Task: estimate the rigid-ion Morse (force field) result for rhombohedral ScAlO3 in R-3, no. 148 (ordering with R3 symmetry, 36% of pairs unlike).
Answer: arithmetic mean of the Voigt and Reuss shear moduli 79.45 GPa, isotropic Young's modulus in the Voigt–Reuss–Hill (VRH) scheme 213.8 GPa, maximum phonon frequency at Γ (simulation cell) 870.8 cm⁻¹, configurational energy (R3c ordering taken as zero) 39.90 meV atom⁻¹, VRH Poisson's ratio 0.345 and longitudinal wave velocity of the polycrystalline aggregate 9.264 km s⁻¹
As measured, ScAlO3 (perovskite, Pnma) has a shear modulus of 140 GPa (isotropic aggregate) and a longitudinal speed of sound of 10.08 km/s (isotropic aggregate).

Task: estimate the SCAN result for cubic YB6 in Pm-3m, no. 221 (+2.25% (111) biaxial strain).
Answer: calculated band gap 0.00 eV